Relaxed structures from a DFT study of these cases:
- bulk wurtzite Al0.67Sc0.33N; ordered alloy with zigzag chains of the rarer cation, stress-free
- bulk fcc Al; stress-free
- bulk hcp Ru; stress-free
- a shorted capacitor of wurtzite Al0.67Sc0.33N (0001) on Al(111) and under Ru(0001); 8 cation planes thick, ordered alloy with zigzag chains of the rarer cation, fcc Al and hcp Ru strained to fit the film, abrupt single-domain model

They can include metastable forms, forms that only their symmetry keeps from distorting, and reference structures, such as a clean host or a free molecule. Many lattices were held, and may come from another functional. Learned potentials proposed many of the starting structures, and made any amorphous part.

A periodic stack of film and electrode (108 Al, 72 N, 78 Ru and 24 Sc atoms), relaxed in r2SCAN+rVV10 with its third lattice vector free:
282
Lattice="0 9.8101 0 -8.4546 4.9051 0 -2.3353 0.8484 44.8607" pbc="T T T"
Al -2.755 1.708 -0.003
Al -5.568 3.247 0.009
Al -5.568 6.612 0.001
Al -8.39 8.154 0.004
Al -2.751 8.157 0.006
Al -8.389 11.524 -0.002
N -2.688 1.808 1.855
N -2.921 4.932 1.911
N -5.505 6.715 1.859
N -8.324 8.055 1.861
N -2.687 8.058 1.863
N -5.742 9.837 1.911
N -0.104 9.839 1.909
N -8.325 11.622 1.857
N -5.503 12.959 1.865
Al -0.899 1.686 2.434
Al -3.714 3.273 2.436
Sc -6.489 4.932 2.35
Sc -0.852 4.934 2.35
Al -3.715 6.591 2.433
Al -6.535 8.177 2.435
Al -0.897 8.181 2.435
Sc -3.673 9.838 2.354
Al -6.536 11.497 2.434
N -0.965 1.793 4.313
N -3.781 3.168 4.315
N -3.782 6.699 4.313
N -6.601 8.073 4.314
N -0.963 8.075 4.314
N -6.601 11.604 4.314
N -6.387 4.934 4.498
N -0.751 4.934 4.498
N -3.571 9.839 4.501
Al -2.75 1.71 4.921
Al -5.568 3.253 4.918
Sc -8.463 4.935 4.888
Sc -2.827 4.934 4.887
Al -5.567 6.615 4.918
Al -8.387 8.158 4.918
Al -2.749 8.158 4.919
Sc -5.648 9.839 4.886
Al -8.387 11.52 4.92
N -2.67 1.812 6.8
N -5.488 3.154 6.799
N -5.488 6.718 6.798
N -8.308 8.058 6.798
N -2.67 8.058 6.799
N -8.308 11.622 6.8
N -8.538 4.936 7.015
N -2.901 4.936 7.015
N -5.723 9.841 7.012
Sc -6.444 4.936 7.349
Sc -0.808 4.935 7.35
Sc -3.628 9.84 7.343
Al -0.894 1.716 7.425
Al -3.712 3.25 7.424
Al -3.712 6.622 7.424
Al -6.532 8.155 7.421
Al -0.894 8.156 7.424
Al -6.532 11.527 7.422
N -0.969 1.814 9.298
N -3.788 3.154 9.298
N -3.789 6.721 9.297
N -6.608 8.059 9.293
N -0.971 8.059 9.298
N -6.608 11.627 9.294
N -6.37 4.939 9.491
N -0.736 4.936 9.492
N -3.556 9.843 9.481
Sc -8.462 4.937 9.839
Sc -2.829 4.938 9.838
Sc -5.647 9.842 9.832
Al -2.747 1.712 9.912
Al -5.565 3.254 9.914
Al -5.566 6.624 9.915
Al -8.382 8.158 9.917
Al -2.749 8.162 9.913
Al -8.383 11.525 9.914
N -2.668 1.813 11.783
N -5.488 3.151 11.784
N -5.489 6.729 11.786
N -8.302 8.057 11.788
N -2.673 8.066 11.783
N -8.306 11.627 11.785
N -8.536 4.938 11.994
N -2.907 4.941 11.995
N -5.729 9.842 11.983
Sc -6.434 4.94 12.321
Sc -0.803 4.935 12.322
Sc -3.636 9.845 12.331
Al -0.895 1.722 12.411
Al -3.714 3.246 12.404
Al -3.717 6.634 12.41
Al -6.531 8.16 12.421
Al -0.899 8.155 12.405
Al -6.533 11.528 12.411
N -0.976 1.829 14.286
N -3.795 3.137 14.273
N -3.799 6.744 14.282
N -0.983 8.044 14.275
N -6.61 8.056 14.305
N -6.613 11.634 14.285
N -6.341 4.946 14.462
N -9.171 9.832 14.462
N -3.56 9.849 14.467
Sc -2.827 4.939 14.744
Sc -8.452 4.933 14.752
Sc -5.651 9.851 14.82
Al -2.75 1.713 14.909
Al -5.561 3.258 14.903
Al -5.559 6.623 14.923
Al -8.386 8.158 14.925
Al -2.752 8.173 14.91
Al -8.391 11.518 14.907
N -2.675 1.823 16.793
N -5.494 3.143 16.786
N -8.535 4.935 16.827
N -2.931 4.939 16.827
N -5.486 6.732 16.833
N -8.315 8.05 16.837
N -2.686 8.083 16.79
N -8.334 11.612 16.786
N -5.762 9.848 16.956
Sc -6.478 4.923 17.34
Sc -9.343 9.838 17.342
Al -3.703 3.296 17.413
Al -9.336 6.559 17.408
Al -3.682 6.595 17.406
Al -6.529 8.183 17.443
Sc -3.669 9.866 17.374
Al -6.555 11.514 17.433
Al -9.338 13.106 17.394
Ru -5.384 7.075 19.85
Ru -8.043 7.849 19.848
Ru -6.04 9.78 19.804
Ru -2.185 3.689 19.937
Ru -4.731 4.448 19.934
Ru -2.797 6.351 19.946
Ru -4.109 11.673 19.941
Ru -6.719 12.405 19.943
Ru -1.505 1.061 19.953
Ru -7.376 5.197 19.963
Ru -3.42 8.98 19.971
Ru -8.673 10.533 19.966
Ru -9.316 13.139 19.997
Ru -6.495 8.238 21.918
Ru -2.59 2.194 21.996
Ru -5.197 2.952 22.004
Ru -3.241 4.843 22.001
Ru -5.859 5.603 21.976
Ru -8.452 6.362 22.005
Ru -3.904 7.462 22.005
Ru -9.085 8.997 21.977
Ru -4.549 10.104 21.971
Ru -7.124 10.878 21.994
Ru -1.285 6.727 22.05
Ru -1.946 9.363 22.057
Ru -7.794 13.523 22.058
Ru -1.499 1.086 24.121
Ru -2.152 3.721 24.11
Ru -4.762 4.473 24.105
Ru -7.361 5.234 24.123
Ru -2.813 6.36 24.12
Ru -5.421 7.122 24.104
Ru -7.997 7.873 24.097
Ru -3.463 8.996 24.119
Ru -6.057 9.738 24.1
Ru -8.652 10.503 24.12
Ru -4.103 11.633 24.105
Ru -6.707 12.384 24.121
Ru -9.308 13.15 24.141
Ru -2.598 2.207 26.264
Ru -5.188 2.952 26.262
Ru -3.254 4.838 26.264
Ru -5.842 5.599 26.268
Ru -8.44 6.357 26.275
Ru -3.906 7.49 26.271
Ru -6.502 8.239 26.281
Ru -9.099 8.985 26.263
Ru -1.942 9.381 26.27
Ru -4.545 10.127 26.266
Ru -7.147 10.863 26.271
Ru -9.758 11.628 26.266
Ru -7.785 13.513 26.269
Ru -1.492 1.102 28.37
Ru -2.171 3.73 28.366
Ru -4.774 4.458 28.37
Ru -7.348 5.214 28.381
Ru -2.84 6.364 28.36
Ru -5.418 7.116 28.384
Ru -8.015 7.868 28.385
Ru -3.446 9.019 28.373
Ru -6.056 9.752 28.388
Ru -8.684 10.505 28.373
Ru -4.1 11.643 28.369
Ru -6.694 12.36 28.357
Ru -9.31 13.148 28.359
Ru -1.864 9.411 30.424
Ru -9.808 11.661 30.408
Ru -7.777 13.447 30.41
Ru -2.568 2.243 30.483
Ru -5.193 2.912 30.503
Ru -3.304 4.877 30.479
Ru -5.851 5.597 30.47
Ru -8.391 6.332 30.491
Ru -3.907 7.568 30.469
Ru -6.513 8.248 30.53
Ru -9.124 9.011 30.464
Ru -4.51 10.133 30.473
Ru -7.2 10.832 30.471
Al -2.208 4.117 32.57
Al -5.117 4.314 32.58
Al -3.561 6.448 32.609
Al -9.636 6.596 32.613
Al -6.692 6.67 32.593
Al -5.159 8.966 32.594
Al -7.847 9.225 32.599
Al -3.883 11.527 32.574
Al -6.542 11.858 32.602
Al -2.525 8.942 32.701
Al -8.206 14.196 32.659
Al -9.199 11.583 32.754
Al -6.584 3.433 34.941
Al -3.734 3.364 34.881
Al -8.004 5.831 34.949
Al -2.308 5.798 34.948
Al -9.362 8.251 34.906
Al -6.557 8.279 34.921
Al -5.201 10.724 34.888
Al -5.147 5.845 34.95
Al -3.782 8.271 34.974
Al -7.952 10.737 35.028
Al -2.385 10.702 34.992
Al -9.393 13.202 34.984
Al -7.944 7.432 37.233
Al -2.315 7.433 37.246
Al -5.139 12.353 37.19
Al -2.323 2.546 37.322
Al -6.553 4.991 37.331
Al -3.704 4.975 37.293
Al -9.362 9.871 37.345
Al -6.527 9.895 37.327
Al -3.76 9.89 37.34
Al -9.361 14.791 37.346
Al -5.145 7.465 37.359
Al -7.958 12.378 37.371
Al -3.734 1.755 39.602
Al -5.151 4.085 39.59
Al -9.276 6.609 39.593
Al -3.66 6.611 39.582
Al -6.547 6.652 39.609
Al -7.955 8.993 39.61
Al -2.334 9.001 39.616
Al -6.473 11.497 39.592
Al -9.387 11.557 39.609
Al -7.932 4.156 39.979
Al -2.288 4.157 40.04
Al -5.111 9.068 40.025
Al -2.26 0.878 41.593
Al -5.085 5.765 41.589
Al -7.938 10.674 41.59
Al -3.621 3.016 42.31
Al -6.344 3.54 42.306
Al -6.431 7.911 42.32
Al -9.14 8.422 42.312
Al -3.505 8.449 42.308
Al -9.254 12.836 42.317
Al -5.462 10.713 42.444
Al -8.251 5.803 42.453
Al -2.622 5.828 42.452
N -3.353 2.738 44.186
N -6.178 3.924 44.182
N -6.162 7.636 44.198
N -8.998 8.824 44.183
N -3.359 8.838 44.181
N -8.984 12.544 44.194
N -8.616 5.774 44.393
N -2.98 5.778 44.389
N -5.806 10.68 44.384
Sc -2.333 0.879 44.563
Sc -5.153 5.777 44.564
Sc -7.977 10.682 44.566

A periodic stack of film and electrode (108 Al, 72 N, 78 Ru and 24 Sc atoms), relaxed in r2SCAN+rVV10 with its third lattice vector free:
282
Lattice="0 9.8101 0 -8.4546 4.9051 0 2.4045 4.6219 44.572" pbc="T T T"
Al -8.408 11.454 0.04
Al -5.658 13.068 0.025
N -2.683 1.841 1.822
N -5.496 6.681 1.795
N -8.296 7.922 1.814
N -2.746 8.003 1.845
N 0.102 6.67 1.926
N -5.531 12.944 1.91
N -2.914 4.916 2.062
N -5.773 9.796 2.109
N -0.192 9.777 2.104
Sc -0.813 4.85 2.323
Sc -6.536 4.909 2.32
Sc -3.664 9.832 2.305
Al -0.939 1.663 2.479
Al -3.744 3.25 2.46
Al -3.752 6.568 2.469
Al -6.544 8.093 2.459
Al -0.972 8.089 2.479
Al -6.57 11.492 2.49
N -1.015 1.778 4.349
N -3.817 3.125 4.343
N -3.843 6.674 4.342
N -6.646 7.99 4.332
N -1.035 7.993 4.356
N -6.638 11.583 4.367
N -6.428 4.893 4.515
N -0.753 4.875 4.515
N -3.584 9.808 4.506
Sc -2.841 4.901 4.822
Sc -5.675 9.789 4.801
Sc -0.063 9.785 4.815
Al 0.039 3.204 4.943
Al -5.614 6.556 4.943
Al 0.031 6.561 4.929
Al -2.807 8.122 4.936
Al -2.791 11.485 4.939
Al -5.602 13.036 4.927
N 0.11 3.104 6.822
N -5.535 6.663 6.823
N 0.101 6.668 6.817
N -2.727 8.019 6.82
N -2.716 11.58 6.82
N -5.529 12.929 6.815
N -2.934 4.895 7.003
N -5.761 9.793 6.995
N -0.135 9.792 7
Sc -6.507 4.887 7.317
Sc -0.852 4.887 7.322
Sc -3.682 9.8 7.32
Al -0.935 1.661 7.406
Al -3.751 3.219 7.405
Al -3.754 6.567 7.409
Al -6.565 8.116 7.408
Al -0.942 8.113 7.401
Al -6.568 11.475 7.394
N -3.828 6.667 9.292
N -6.643 8.017 9.29
N -1.012 8.014 9.285
N -6.644 11.575 9.282
N -1.009 11.574 9.29
N -3.827 12.925 9.288
N -0.778 4.889 9.506
N -3.601 9.796 9.506
N -6.422 14.7 9.505
Sc -2.87 4.89 9.804
Sc -5.693 9.797 9.805
Sc -0.059 9.792 9.803
Al 0.035 3.202 9.885
Al -5.605 6.575 9.885
Al 0.035 6.578 9.88
Al -2.787 8.108 9.884
Al -2.786 11.484 9.884
Al -5.604 13.014 9.881
N 0.116 3.098 11.763
N -5.524 6.681 11.764
N 0.114 6.684 11.76
N -2.704 8.005 11.763
N -2.706 11.588 11.763
N -5.521 12.91 11.761
N -2.947 4.89 11.997
N -5.767 9.795 11.999
N -0.133 9.795 11.997
Sc -0.835 4.891 12.241
Sc -3.656 9.796 12.242
Sc -6.476 14.699 12.241
Al -3.756 6.583 12.372
Al -6.573 8.101 12.378
Al -0.938 8.102 12.379
Al -6.574 11.49 12.372
Al -0.939 11.489 12.372
Al -3.755 13.009 12.377
N -3.837 6.695 14.253
N -6.655 7.994 14.264
N -1.019 7.994 14.264
N -6.656 11.602 14.253
N -1.019 11.601 14.253
N -3.837 12.9 14.263
N -0.749 4.893 14.402
N -3.569 9.797 14.407
N -6.387 14.703 14.403
Sc -2.847 4.896 14.663
Sc -5.668 9.802 14.66
Sc -0.031 9.802 14.661
Al 0.023 3.224 14.852
Al -5.606 6.557 14.852
Al 0.03 6.557 14.855
Al -2.795 8.128 14.853
Al -2.788 11.464 14.852
Al -5.613 13.035 14.852
N 0.083 3.118 16.754
N -2.959 4.9 16.781
N -5.545 6.664 16.756
N 0.092 6.665 16.76
N -2.736 8.023 16.758
N -5.782 9.805 16.776
N -0.144 9.806 16.779
N -2.727 11.571 16.757
N -5.552 12.929 16.755
Sc -0.919 4.892 17.334
Al -3.746 6.53 17.295
Al -6.565 8.161 17.255
Al -0.928 8.164 17.26
Sc -3.742 9.8 17.321
Al -6.563 11.438 17.295
Al -0.928 11.439 17.295
Al -3.746 13.068 17.26
Sc -6.559 14.704 17.326
Al -0.956 3.256 19.989
Al -5.133 5.69 19.985
Al 0.507 5.688 19.993
Al -2.317 5.751 19.997
Al -6.562 8.172 20.009
Al -3.774 8.168 19.986
Al -0.92 8.167 20.015
Al -2.311 10.588 19.983
Al -5.137 10.65 19.991
Al 0.501 10.652 19.994
Al -6.591 13.066 19.988
Al -3.745 13.073 20.013
Al -0.912 4.905 22.329
Al -5.154 7.355 22.3
Al -2.339 7.367 22.3
Al 0.489 7.356 22.308
Al -6.559 9.811 22.305
Al -3.747 9.807 22.322
Al -0.928 9.808 22.296
Al -5.16 12.265 22.308
Al -2.336 12.256 22.297
Al 0.481 12.257 22.3
Al -6.561 14.711 22.335
Al -3.741 14.725 22.303
Al 0.51 4.082 24.639
Al -3.741 6.523 24.642
Al -5.139 8.978 24.64
Al -2.313 8.981 24.647
Al -3.727 11.419 24.645
Al -0.891 11.431 24.644
Al -2.322 13.875 24.626
Al -0.922 6.543 24.652
Al 0.505 8.978 24.679
Al -6.548 11.421 24.677
Al -5.129 13.869 24.67
Al -6.533 16.338 24.654
Al -2.338 5.699 26.943
Al -0.877 13.066 26.932
Al 0.491 5.705 26.979
Al -6.508 8.151 26.975
Al -3.716 8.151 26.985
Al -0.909 8.172 27.024
Al -5.114 10.569 27.002
Al -2.268 10.586 26.962
Al 0.564 10.628 27
Al -6.524 13.039 27.015
Al -3.699 12.994 26.967
Al -5.094 15.491 27.013
Al -1.097 4.979 29.217
Al -2.097 12.128 29.185
Al -2.449 7.25 29.319
Al -5.163 7.361 29.333
Al -3.543 9.714 29.338
Al -6.638 9.941 29.317
Al -0.666 9.872 29.334
Al -5.083 12.05 29.334
Al 0.614 12.476 29.276
Al -3.797 14.395 29.287
Al -6.44 14.633 29.347
Al 0.412 7.4 29.352
Ru 1.433 6.459 31.443
Ru -1.17 7.173 31.447
Ru -3.804 7.986 31.406
Ru -6.414 8.667 31.421
Ru 0.707 9.09 31.423
Ru -5.107 13.338 31.427
Ru -1.929 9.872 31.459
Ru -4.477 10.641 31.455
Ru 0.013 11.703 31.487
Ru -2.554 12.544 31.523
Ru -0.503 14.331 31.509
Ru -3.107 15.197 31.47
Ru -5.779 15.913 31.456
Ru -2.293 8.345 33.534
Ru -4.902 9.105 33.537
Ru -2.967 11.001 33.549
Ru 1.591 12.111 33.545
Ru -4.25 16.286 33.535
Ru 0.982 4.954 33.555
Ru -1.623 5.709 33.556
Ru 0.317 7.59 33.552
Ru -0.367 10.214 33.563
Ru -5.55 11.773 33.552
Ru -1.005 12.87 33.568
Ru -3.615 13.672 33.563
Ru -6.215 14.396 33.552
Ru -3.814 7.989 35.636
Ru -6.41 8.732 35.642
Ru -4.477 10.628 35.649
Ru 1.391 6.478 35.655
Ru -1.21 7.234 35.65
Ru 0.737 9.11 35.658
Ru -1.874 9.868 35.651
Ru 0.085 11.751 35.652
Ru -2.524 12.522 35.656
Ru -5.121 13.279 35.65
Ru -0.554 14.402 35.655
Ru -3.162 15.169 35.654
Ru -5.768 15.913 35.655
Ru 0.962 4.955 37.801
Ru 0.287 7.605 37.796
Ru -2.321 8.339 37.804
Ru -4.9 9.101 37.817
Ru -0.35 10.239 37.798
Ru -2.967 10.991 37.787
Ru -5.554 11.769 37.803
Ru 1.615 12.139 37.811
Ru -0.995 12.895 37.782
Ru -3.63 13.662 37.802
Ru -6.216 14.407 37.81
Ru -1.66 15.521 37.801
Ru -4.262 16.289 37.816
Ru 1.393 6.483 39.901
Ru -1.223 7.214 39.939
Ru 0.729 9.118 39.941
Ru -1.87 9.841 39.882
Ru -4.485 10.629 39.928
Ru 0.115 11.784 39.888
Ru -2.522 12.528 39.857
Ru -5.154 13.286 39.939
Ru -0.555 14.405 39.911
Ru -3.176 15.154 39.948
Ru -3.808 7.974 39.969
Ru 2.069 13.649 39.972
Ru -5.772 15.909 39.979
Ru -2.884 11.005 41.844
Ru -0.414 10.363 41.89
Ru -1.033 12.871 41.871
Ru -3.654 13.528 41.924
Ru 0.978 14.85 41.934
Ru 0.315 7.541 41.956
Ru -2.185 8.293 41.991
Ru -5.553 11.783 42.018
Ru 1.577 12.209 42.011
Ru -1.617 15.435 41.998
Ru -4.25 16.269 42.035
Ru -4.753 9.164 42.054
Ru 2.128 9.515 42.072
N -1.449 11.315 43.703
N 1.335 6.416 43.764
N -4.246 12.593 43.812
N -1.482 7.826 43.989
N 1.351 12.548 44.051
N -4.237 16.221 44.1
N -4.148 9.501 44.297
N 1.728 9.487 44.307
N -1.221 14.471 44.305
Sc -0.384 9.527 44.436
Al -0.435 6.343 44.52
Al -3.243 11.146 44.503
Al -6.001 12.717 44.523
Al -0.428 12.753 44.543
Sc -3.304 14.441 44.481
Sc 2.245 14.384 44.484
